Simulation summary

Q: What does r2SCAN meta-GGA give for tetragonal Sc₂RhPt₃Si₄ in P4̄m2?
A: The K0 is 180 GPa.

Task: estimate the r2SCAN+rVV10 result for triclinic C₁₁H₁₆ClNO₂ in P1̄.
Answer: K0 15 GPa

Q: What does r2SCAN meta-GGA give for orthorhombic Sc₂HfNi₄Ge₄ in Immm?
A: The K0 is 150 GPa.

Task: estimate the r2SCAN meta-GGA result for tetragonal Ca₄SnS₅ in I4/mmm.
Answer: K0 61 GPa